A surface Al atom (bonded to 3 N, and to Cl of the adsorbate; 1.7 Å below the adsorbate-free surface's top heavy atom; one of 2 alike) beside intact adsorbed TiCl4 on partially F-terminated AlN(0001) (three F to every four top Al atoms) (surface concentration Γ = 1.00 nm⁻²) was studied in r²SCAN ΔSCF on r²SCAN+rVV10 geometries (remark: its lab check passed, but had no case like this; the slab has an unscreened polarization field; a bond of the surface opens), where its relaxation contribution to the Al 2p3/2 chemical shift with respect to the substrate peak equals 0.05 eV.